DFT results

Compound & Symmetry & Case & Theory & Remark & Result \\
\hline
tetragonal BaTiO3 & - & uniaxially strained by +1% along [001] & WC & doubtful & m_h* (harmonic average over directions) 1.270 m_e \\
Ni2AuAg & P2/m, #10 & - & revPBE & - & near-Fermi-level density of states (DOS, window half-width ≈ 0.2 eV) 1.231 states/eV per atom; average band velocity magnitude at E_F 2.566 10⁵ m/s; spin polarization P close to the Fermi level -68.72 %; largest local spin magnetic moment μ_spin 0.515 μB \\